Simulation summary

AgAu2Bi (space group F-43m, No. 216) / SevenNet-0 (machine-learned potential) / elastic constant C11 62.19 GPa / elastic constant C12 84.51 GPa / elastic constant C44 1.30 GPa
Sr2BiTaO6 (space group Pmm2, No. 25) / vdW-DF-C09 (remark: doubtful) / hole mass (harmonic mean over directions) 1.083 m_e
KLiTa2O6 (space group R32, No. 155), 4.5 GPa / PBEsol / change in volume -3.105 %
WMo3 (space group Pmma) / PET-MAD-S 1.6 (machine-learned potential) (remark: without LO-TO splitting) / highest zone-center phonon frequency 225 cm-1
ordered ZnSe0.5Te0.5 (space group Pmc21, No. 26), ordering with Pm symmetry, 67% of pairs unlike / LDA / energy relative to the P3m1 order -14.51 meV/atom
MgCd2S3 (space group P63mc, No. 186), biaxially strained by -2% in the (10-10) plane / LDA / calculated band gap 1.36 eV
In3SbBi2 (space group Pmm2, No. 25), biaxially strained by -1% in the (001) plane / PBEsol / longest distance from Sb to its first shell of neighbours 3.027 Å
L12 Pt3Fe (space group Pm-3m, No. 221) / EAM (force field) (remark: not the ground state) / longitudinal speed of sound in a polycrystal 4.456 km/s / transverse speed of sound in a polycrystal 2.025 km/s / elastic Debye temperature 282.6 K
GeSi11 (space group P3m1, No. 156) / GFN1-xTB (tight binding) / mean electron effective mass 0.34 m_e
YSnGe (space group Cmcm, No. 63), using the YAlGe cell parameters / vdW-DF-cx / density of states within about 0.2 eV of the Fermi level 0.404 states/eV per atom
ScBa2NbO6 (space group P4/mmm, No. 123), biaxially strained by +1.5% in the (001) plane / PBEsol / calculated smallest direct gap 0.653 eV
Hf3Si5C4Ge4 (space group P3m1, No. 156), 5 GPa / r2SCAN / density of states within about 0.4 eV of the Fermi level 0.201 states/eV per atom
Sn3SeTe2 (space group P-3m1, No. 164), under biaxial strain of -2.25% in the (0001) plane, other dimensions fixed / PBEsol / energy relative to the unstrained cell 11.11 meV/atom / mean in-plane stress, positive in tension -2.807 GPa
In4C2Ge (space group R3m) / rev-vdW-DF2 / volume 20.8 Å³/atom
ordered Ge0.5Si0.5O2 (space group C2, No. 5) / PET-OMat-S+D3(BJ) (machine-learned potential) / volume 15.2 Å³/atom
36R-ZnS / PBEsol0 / calculated band gap 3.87 eV; vs experimental value: ZnS (zincblende, F-43m): band gap = 3.66 eV (300 K, direct)
Cd2SnGeO6 (space group R3, No. 146), using the Zn2SnGeO6 cell parameters / HSE06@PBE / calculated band gap 3.35 eV
AgIn (space group Pm-3m), on the lattice of AgCd / r2SCAN / mean distance to the nearest neighbour 2.899 Å / mean distance from the In site to its 8 nearest neighbours 2.899 Å
CdZn4Te5 (space group R3m) / SevenNet-l3i5+D3(BJ) (machine-learned potential) (remark: without LO-TO splitting) / highest zone-center phonon frequency 186 cm-1
hcp Nb / PBE / density 8.260 g/cm³ / mean distance to the nearest neighbour 2.867 Å / lattice constant a 2.867 Å / lattice constant c 5.247 Å / shortest distance from Nb to another atom 2.867 Å; vs experimental value: Nb (Im-3m): density = 8.58 g/cm³ (298 K, from structural data)
WMo (space group Cmmm), +2% biaxial strain in the (100) plane / PBE / density of states at the Fermi level 0.526 states/eV per atom / mean Fermi velocity 7.509 10⁵ m/s / energy relative to the unstrained cell 21.68 meV/atom / mean in-plane stress, positive in tension 10.51 GPa
LiLaVAs2 (space group Pmmm, No. 47) / LDA / density of states within about 0.2 eV of the Fermi level 0.661 states/eV per atom / spin polarisation near the Fermi level 15.02 % / largest spin moment on one atom 1.424 μB
HfSi3C4 (space group R3m, No. 160) / PBEsol / formation energy -0.11 eV/atom
AlCu (space group Pmmn), +2.4% biaxial strain in the (010) plane / PBEsol / density of states within about 0.2 eV of the Fermi level 0.282 states/eV per atom / mean Fermi velocity 8.192 10⁵ m/s
VTa2NbS8 (space group Pmmm, No. 47), biaxially strained by -1% in the (001) plane / r2SCAN / net magnetic moment 0.16 μB/atom
SrPbHf2O6 (space group P4/mmm, No. 123) / LDA (remark: doubtful: it includes the strain energy of another functional's geometry) / formation energy -3.23 eV/atom
SrCaTi2O6 (space group I-42m, No. 121), under biaxial strain of -3.6% in the (001) plane, other dimensions fixed / r2SCAN+D3(BJ)-ATM (remark: without LO-TO splitting) / highest zone-center phonon frequency 909 cm-1
Ti4Co5Pt (space group P4/mmm, No. 123) / SevenNet-l3i5 (machine-learned potential) / volume 13.2 Å³/atom
CuMgS2 (space group P-4m2, No. 115) / r2SCAN (remark: doubtful: it includes the strain energy of another functional's geometry) / formation energy -0.85 eV/atom
CaAu5 (space group F-43m, No. 216) / r2SCAN / density of states within about 0.2 eV of the Fermi level 0.299 states/eV per atom
Li6Mg5Al (space group P3m1, No. 156) / PBEsol / calculated band gap 0.00 eV
ordered W0.75Mo0.25S2 (space group P-6m2, No. 187), 3 GPa / PBE+D3(BJ) / mean electron effective mass 0.50 m_e